r2SCAN gives Cu at the Rh(111)/N-terminated wurtzite AlN(000-1) coincidence interface (optimal segregation site, A = 0.75 nm² per solute, coincidence lattice of 4:3 surface meshes, azimuthal rotation 30°, AlN strained by -0.1% and -0.1%) (remark: an idealized interface, with no sites tried inside the AlN) a shortest Cu-Rh distance from the solute of 2.53 Å, a shortest Cu-N distance from the solute of 2.79 Å, a shortest Cu-Al distance from the solute of 3.19 Å, a Bader charge of the Cu solute of 0.32 e, a Hirshfeld magnetic moment of the Cu solute of 0.00 μB and a Voronoi volume of the Cu solute of 13.6 Å³.
HSE06 on r²SCAN geometries gives heavily beryllium-doped 4H-SiC (P6_3mc) with 1.56% silicon-site substitution (7.6×10²⁰ cm⁻³) (ordered array of neutral impurities on hexagonal (h) sites, 4 nearest-neighbor C, pure host's r2SCAN lattice, local symmetry 3m, spin-orbit coupling neglected) (remark: not checked against measurements; another form is close in energy, and other methods may prefer it; its carriers are neither clearly free nor bound) a shift of the conduction band edge on doping (aligned at the host's cores) of 0.062 eV, a spectral weight kept by the conduction band edge of 99 %, a share of the conduction band edge on Be of 0.2 % and a spin splitting of the conduction band edge (minority minus majority) of 0.011 eV.
r²SCAN+rVV10 gives the band of the symmetric C-H stretch of CH3 bonded to C (2 modes per cell) at the reacting site after the step SiH3(NiPr2) → SiH3* + NiPr2* on clean Ru(0001) (cell covering 1.0 square nanometres) (remark: not checked against measurements; the product may have lower forms) an infrared intensity (per cell, field normal to the surface) of 14 km/mol.
LAK on r²SCAN geometries gives a Ga atom (bonded to 5 O; 2.62 Å from the defect) at an O vacancy (charge +2; the missing O was bonded to 2 In, 1 Ga and 1 Zn; nearest metals In at 2.4 Å, In at 2.5 Å, Ga at 2.6 Å, Zn at 2.9 Å and Zn at 3.0 Å) in amorphous mixed oxide of indium, gallium and zinc in the atomic proportions 3:2:1 (remark: such values missed their lab check; a learned potential made the glass) a quadrupole coupling C_Q of ⁷¹Ga of -14.6 MHz.
PBEsol on HSE06 geometries predicts that O on N's site next to S on N's site in BN (F-43m) (charge +1, spin 1/2, about Cs symmetry, nucleus: B with 3 N at 1.53 to 1.54 Å and 1 S at 1.78 Å, 2.66 Å from the atom with the most spin) (remark: this charge is never the stable one) has an isotropic ¹¹B hyperfine coupling a of 19.6 MHz, an axial ¹¹B hyperfine coupling b (A∥ = a + 2b) of 1.90 MHz, a quadrupole coupling eQVzz/h of ¹¹B of 0.81 MHz and a net spin on the atom (in its Voronoi cell) of 0.033 electrons.
HSE06 ΔSCF on r²SCAN+rVV10 geometries gives a C atom (in C12H29N3Ta; bonded to N and 3 C) of the adsorbed product of the step O-H* + Ta(NtBu)(NEt2)3 → O-Ta(NtBu)(NEt2)2* + HNEt2 on hydroxylated monoclinic ZrO2(001), with 7.5 bridging OH per nm² (coverage 0.93 per nm²) (remark: not checked against measurements; the product may have lower forms) a core-level C 1s binding-energy shift (relative to C bonded to N and 3 C in gaseous Ta(NtBu)(NEt2)3) of -0.28 eV.
r2SCAN gives Al incorporated on the Hf sublattice complexed with N incorporated on the O sublattice in ordered Hf<sub>0.5</sub>Zr<sub>0.5</sub>O<sub>2</sub> (Pc) (polar orthorhombic phase, Hf and Zr in alternate (001) planes, charge +1, at a 3-fold site of O, C1 symmetry, atom: the defect's N, with 1 O, 1 Al and 1 Zr as neighbours) an on-site force constant (stiffest axis, with all other atoms held) of 24.0 eV/Å², an on-site force constant (middle axis, with all other atoms held) of 18.6 eV/Å² and an on-site force constant (softest axis, with all other atoms held) of 7.53 eV/Å².
r2SCAN gives a free-standing (110) nanofilm (thickness 1.82 nm) of TiSi<sub>2</sub> (Cmcm) (atomic layers: 32, termination: Si on both faces, as-cut spacing to next Si layer: 0.40 Å, temperature: 300 K, transport direction: [001], projection: atomic spheres) a share of the ballistic conductance (layer 7 from the top, Si) of 0.6 %, a share of the ballistic conductance (layer 8 from the top, Si) of 0.4 %, a share of the ballistic conductance (layer 9 from the top, Si) of 0.9 %, a share of the ballistic conductance (layer 10 from the top, Ti) of 6.4 %, a share of the ballistic conductance (layer 11 from the top, Ti) of 5.6 % and a share of the ballistic conductance (layer 12 from the top, Si) of 0.6 %.
rev-vdW-DF2 gives SiH<sub>3</sub>N(CH<sub>3</sub>)<sub>2</sub>(ads) on NbSi<sub>2</sub>(10-12) (Si-term., 3.9 CH<sub>3</sub>O/nm² preadsorbed) (1.53 nm² of surface per periodic cell) (remark: this method missed its lab check on clean surfaces; an adsorbed state may be short-lived) an adsorption energy (negative if bound) of -1.19 eV.
LAK on r²SCAN geometries predicts that a Ga atom (bonded to 5 O; 3.89 Å from the defect) at interstitial H (charge -1; as H on metal; nearest metals Ga at 1.5 Å, In at 2.7 Å, Ga at 2.8 Å, Ga at 3.5 Å and Ga at 3.6 Å) in In-Ga-O in the amorphous phase (In:Ga at. ratio 1:2) (remark: such values missed their lab check; a learned potential made the glass; usually not the lowest form at this charge; includes a lasting rearrangement of the glass) has a quadrupole coupling C_Q of ⁷¹Ga of -24.7 MHz.
ωB97M-V/C-PCM//B3LYP-D4 with no outer waters and a literature proton hydration energy predicts that the redox pair [TiOCl<sub>2</sub>(OH)(H<sub>2</sub>O)<sub>2</sub>]⁻ (oxidized form) / [TiCl<sub>2</sub>(OH)<sub>3</sub>(H<sub>2</sub>O)]²⁻ (reduced form) in aqueous solution (remark: the same calculation in ωB97M-V/SMD missed its lab check) has a standard reduction potential vs SHE of -0.82 V.
r2SCAN predicts that a Zn atom (neighbours O at 1.97, 1.99, 2.27 and 2.29 Å; H at 1.64 Å; nearest metal Ga at 2.87 Å; 1.64 Å from the defect) at interstitial H (charge -1; as H on metal; nearest metals Zn at 1.6 Å, Zn at 1.7 Å, In at 2.9 Å, In at 2.9 Å and Zn at 3.0 Å) in amorphous mixed oxide of indium, gallium and zinc in the atomic proportions 1:1:4 (remark: such values missed their lab check; a learned potential made the glass; usually not the lowest form at this charge; the sign means little, as η is near 1) has a quadrupole coupling C_Q of ⁶⁷Zn of -20.9 MHz and a field-gradient asymmetry η of 0.96.